Compound & Space group & Method & Volume [Å³/atom] \\
\hline
trigonal CdRhPuO$_{6}$ & P$\bar{3}$1c, trigonal & r2SCAN & 12.9 \\